Interstitial Mo in 4H-SiC (P63mc) (4H polytype, neutral, 1e20 defects/cm³) was studied in HSE06 (partly with r²SCAN force constants) + T-matrix and Boltzmann transport (remark: the same calculation in r2SCAN missed its lab check; from a small supercell, whose images affect the defect strongly), where its mean phonon-defect scattering rate (2 THz) equals 1.1 ns⁻¹, its mean phonon-defect scattering rate (3 THz) equals 6.7 ns⁻¹, its mean phonon-defect scattering rate (4 THz) equals 28 ns⁻¹, its mean phonon-defect scattering rate (6 THz) equals 230 ns⁻¹, its mean phonon-defect scattering rate (8 THz) equals 230 ns⁻¹ and its mean phonon-defect scattering rate (12 THz) equals 180 ns⁻¹. Within r²SCAN + T-matrix and Boltzmann transport, the point defect H_N in wurtzite aluminum nitride (P63mc) (q = -1, S = 1/2, H displaced into an interstitial-vacancy-like configuration, defect density 1e20 cm⁻³, without electron-phonon scattering) (remark: this method missed its lab check on dopants that give free carriers; the defect's scattering is probably a little low; leaves out scattering by the defect's spin or reorientation; the change in the bonds probably reaches beyond the atoms calculated) is found to have a mean phonon-defect scattering rate (2 THz) of 11 ns⁻¹, a mean phonon-defect scattering rate (3 THz) of 280 ns⁻¹, a mean phonon-defect scattering rate (4 THz) of 110 ns⁻¹, a mean phonon-defect scattering rate (6 THz) of 160 ns⁻¹, a mean phonon-defect scattering rate (8 THz) of 120 ns⁻¹ and a mean phonon-defect scattering rate (12 THz) of 170 ns⁻¹. Within HSE06 (partly with r²SCAN force constants) + T-matrix and Boltzmann transport, Ca on C's site in C (Fd-3m) (charge -1, 1 unpaired electron, no free-carrier scattering, 1e20 defects/cm³) (remark: the same calculation in r2SCAN missed its lab check on dopants that give free carriers; leaves out scattering by the defect's spin or reorientation; from a small supercell, whose images affect the defect strongly) is found to have a mean phonon-defect scattering rate (4 THz) of 330 ns⁻¹, a mean phonon-defect scattering rate (6 THz) of 110 ns⁻¹, a mean phonon-defect scattering rate (8 THz) of 290 ns⁻¹, a mean phonon-defect scattering rate (12 THz) of 72 ns⁻¹, a mean phonon-defect scattering rate (16 THz) of 150 ns⁻¹ and a mean phonon-defect scattering rate (24 THz) of 130 ns⁻¹. Within PBEsol (partly with r²SCAN force constants) + T-matrix and Boltzmann transport, the point defect As_O in monoclinic gallium oxide (1×10²⁰ cm⁻³ defects in charge state +1 on the threefold O site adjoining two tetrahedrally coordinated Ga, excluding scattering by free carriers) (remark: the same calculation in r2SCAN missed its lab check on dopants that give free carriers; the defect's scattering is probably a little low) is found to have a mean phonon-defect scattering rate (1.5 THz) of 8.9 ns⁻¹, a mean phonon-defect scattering rate (2 THz) of 71 ns⁻¹, a mean phonon-defect scattering rate (3 THz) of 110 ns⁻¹, a mean phonon-defect scattering rate (4 THz) of 110 ns⁻¹ and a mean phonon-defect scattering rate (6 THz) of 120 ns⁻¹.